Within r²SCAN+rVV10, a neutral N atom on C's site in H-covered diamond(111) (0.88 nm² cell) (remark: a carrier lies partly on the slab's underside; charges from the smooth valence density) is found to have a Bader charge of the N atom (in the top atomic layer, without that site's H) of -1.00 e.
Within r2SCAN meta-GGA, N_S in cubic ZnS is found to have a QTAIM charge of the N atom with the defect in the -1 charge state of -1.49 e.